## ordered Cs<sub>0.5</sub>K<sub>0.5</sub>CdAs (P-3m1)
PET-OMat-S+D3(BJ) (machine-learned potential) results
ΔE<sub>f</sub>: -0.36 eV/atom

## MgNZr<sub>2</sub> (R3m)
vdW-DF2 results
ΔE<sub>f</sub>: -0.83 eV/atom

## ordered Hf<sub>0.25</sub>Zr<sub>1.75</sub>Si (Amm2)
SCAN results
remark: doubtful: it includes the strain energy of another functional's geometry
ΔE<sub>f</sub>: -0.81 eV/atom

## CaCuNi (Imma)
r²SCAN+rVV10 results
remark: doubtful: it includes the strain energy of another functional's geometry
ΔE<sub>f</sub>: -0.10 eV/atom

## Cu2FeSiSe4 (Fmm2)
HSE06 results
remark: doubtful: it includes the strain energy of another functional's geometry
ΔE<sub>f</sub>: -0.49 eV/atom

## ordered Mg<sub>2</sub>Pd<sub>3</sub>Sb<sub>0.5</sub>As<sub>0.5</sub> (C2/m)
SOGGA11 results
ΔE<sub>f</sub>: -0.64 eV/atom

## La<sub>2</sub>SnY (P4/mmm)
r²SCAN+SOC results
ΔE<sub>f</sub>: -0.52 eV/atom

## Fe<sub>2</sub>LaLuO<sub>6</sub> (R32)
PBEsol results
remark: doubtful
ΔE<sub>f</sub>: -2.40 eV/atom

## BaTe<sub>2</sub>Y (R-3m)
MS2 results
remark: doubtful: it includes the strain energy of another functional's geometry
ΔE<sub>f</sub>: -1.65 eV/atom

## S<sub>4</sub>SnTe (P2/m)
r²SCAN+rVV10 results
ΔE<sub>f</sub>: -0.26 eV/atom

## Cu<sub>2</sub>PtTi (P4/mmm)
PBEsol results
ΔE<sub>f</sub>: -0.29 eV/atom

## S<sub>4</sub>Sn<sub>3</sub>Sr (R-3m)
LAK results
ΔE<sub>f</sub>: -0.88 eV/atom

## AgAuSc (I4mm)
BEEF-vdW results
ΔE<sub>f</sub>: -0.53 eV/atom

## In<sub>2</sub>ScY<sub>2</sub> (Immm)
PBEsol results
ΔE<sub>f</sub>: -0.42 eV/atom

## TiNi2Al3 (P4/mmm)
MS-PBEl results
ΔE<sub>f</sub>: -0.61 eV/atom

## LiYPtSi (F-43m)
MACE-MPA-0 (machine-learned potential) results
ΔE<sub>f</sub>: -0.79 eV/atom

## CMgN<sub>2</sub> (I-42d)
PBEsol results
ΔE<sub>f</sub>: -0.57 eV/atom
measured: CMgN2 (R-3m): formation enthalpy -60.3 kcal/mol (298 K)

## Cd<sub>4</sub>Mg<sub>2</sub>S<sub>5</sub>Se (Pmm2)
PBEsol results
ΔE<sub>f</sub>: -0.83 eV/atom

## Cd<sub>2</sub>InLa<sub>3</sub>Mg<sub>3</sub>Sc<sub>3</sub> (Imm2)
r2SCAN results
ΔE<sub>f</sub>: -0.25 eV/atom

## YAuOS (Cmme)
PBEsol results
ΔE<sub>f</sub>: -2.00 eV/atom

## In4NP2Bi (Pmm2)
r²SCAN+rVV10 results
remark: doubtful: it includes the strain energy of another functional's geometry
ΔE<sub>f</sub>: -0.04 eV/atom

## ZrAuAl2 (P4/mmm)
OFR2 results
ΔE<sub>f</sub>: -0.59 eV/atom

## AuCs<sub>2</sub>F (Cmcm)
r2SCAN results
ΔE<sub>f</sub>: -1.56 eV/atom

## Cu<sub>5</sub>La (F-43m)
optB86b-vdW results
ΔE<sub>f</sub>: -0.12 eV/atom
measured: Cu5La (P6/mmm): formation enthalpy -75.7 kJ/mol, or -0.131 eV/atom (298 K)

## ordered ScP<sub>0.5</sub>Sb<sub>0.5</sub> (P4/mmm)
HSE06 results
ΔE<sub>f</sub>: -1.29 eV/atom

## ordered Ba<sub>0.5</sub>Sr<sub>0.5</sub>AgP (P-3m1)
HSE06 results
ΔE<sub>f</sub>: -0.84 eV/atom

## Sc2Pb (P63/mmc)
SevenNet-l3i5 (machine-learned potential) results
ΔE<sub>f</sub>: -0.42 eV/atom

## ordered InTe<sub>0.5</sub>S<sub>0.5</sub> (Pmn2<sub>1</sub>)
PBEsol results
ΔE<sub>f</sub>: -0.36 eV/atom

## Ge<sub>2</sub>Mg<sub>3</sub>Sr (Pn-3m)
PBEsol results
ΔE<sub>f</sub>: -0.20 eV/atom

## In2CO (R-3m)
HSE06 results
ΔE<sub>f</sub>: -0.01 eV/atom

## C<sub>2</sub>Mo<sub>2</sub>TaV (Cm)
r²SCAN+SOC results
ΔE<sub>f</sub>: -0.31 eV/atom

## BaSnTe (P-6m2)
N12 results
ΔE<sub>f</sub>: -0.69 eV/atom